Calculated properties

[PBEsol on r2SCAN geometries] titanium carbosilicide [P6₃/mmc], vanadium diffusion via vacancies, occupying the Si lattice site, associated with a missing Si atom: transition-state vanadium magnetic moment = 0.16 μ_B
[PBEsol on r2SCAN geometries] ruthenium monosilicide [Pm3̄m], vanadium substitutional on Si: μ(V) = 0.25 μ_B